First-principles data

When ordered LaP₀.₈Sb₀.₂ (C2/m) is calculated with r2SCAN+SOC (remark: doubtful: it includes the strain energy of another functional's geometry), the formation energy is -1.7 eV/atom. We ran GGA-PBEsol on BaSrAl₄O₈ (Imm2) and found that its formation energy is -3.1 eV/atom. When Ge2PtS2Te2 (C2/m) is calculated with PET-OMAD-S+D3(BJ) (machine-learned potential) (remark: doubtful: it relaxed to a cell whose proportions differ from the given one's by over 8%), the formation energy is -0.3 eV/atom. When NiS₆F₂ (P1̄) is calculated with LDA, the formation energy is -0.7 eV/atom. We ran PET-OMAD-S (machine-learned potential) on La12AgAu2Zn6Al3 (C2) (remark: doubtful: this method may have relaxed the cell to another structure than the given one) and found that its formation energy is -0.5 eV/atom. We ran OFR2 on Nb₄W₃C₃N₄ (P3m1) (remark: doubtful: it includes the strain energy of another functional's geometry) and found that its formation energy is -0.8 eV/atom. We ran optB88-vdW on Cs2AgAuBr3Cl3 (Fmm2) and found that its formation energy is -1.5 eV/atom. We ran WC on MoRuAl₄ (Cmmm) (remark: doubtful: it includes the strain energy of another functional's geometry) and found that its formation energy is -0.3 eV/atom. When Ba₂N₆BrCl (Pm) is calculated with r²SCAN, the formation energy is -1.1 eV/atom. When Ba₄ZnO (Cmcm) is calculated with r²SCAN, the formation energy is -1.0 eV/atom. When Ti4C3Bi (R-3m) is calculated with GGA-PBEsol, the formation energy is -0.8 eV/atom. When Bi₃SbSe₈ (P1) is calculated with r2SCAN+D3(BJ), the formation energy is -0.3 eV/atom. When MgGa (P6̄m2) is calculated with HSE (remark: doubtful: it includes the strain energy of another functional's geometry), the formation energy is -0.1 eV/atom. Experiment gives MgGa (I41/a) a formation enthalpy of -26 kJ/mol (referred to solid Mg and solid Ga). We ran optPBE-vdW on Cr₄Fe₈AlGa₃ (P4̄3m) (remark: doubtful) and found that its formation energy is 0.0 eV/atom. We ran LDA on Sr₄Sn₂SbP₃ (Cm) (remark: doubtful: it includes the strain energy of another functional's geometry) and found that its formation energy is -0.9 eV/atom. When SnGe5 (P21/m) is calculated with SevenNet-0 (machine-learned potential), the formation energy is 0.0 eV/atom. We ran r²SCAN on HfPdZn₂ (F4̄3m) and found that its formation energy is -0.4 eV/atom. We ran r²SCAN on Mo₂VSnS₈ (Imm2) (remark: doubtful: it includes the strain energy of another functional's geometry) and found that its formation energy is -0.7 eV/atom. When gamma-silver(I) tungstate (Fd3̄m) is calculated with MS2 (remark: doubtful: it includes the strain energy of another functional's geometry), the formation energy is -1.2 eV/atom. Experimentally, Ag2WO4 (phase not stated) has a formation enthalpy of -965.71 kJ/mol. We ran r²SCAN on Cu₄Hg₂Ge₂Te₃S₅ (Pm) and found that its formation energy is -0.3 eV/atom. When YFePdSi2 (I-4m2) is calculated with HSE (remark: doubtful: it includes the strain energy of another functional's geometry), the formation energy is -0.6 eV/atom. We ran r2SCAN+SOC on AgCu₄ (P4/mmm) (remark: doubtful: it includes the strain energy of another functional's geometry) and found that its formation energy is 0.1 eV/atom. When Co₅IrCu₂Al₆ (Pm) is calculated with GGA-PBEsol, the formation energy is -0.1 eV/atom. We ran PET-OMAD-S+D3(BJ) (machine-learned potential) on an isolated sheet of CaZnAsCl (R3̄m) (1 monolayer) and found that its formation energy is -1.3 eV/atom.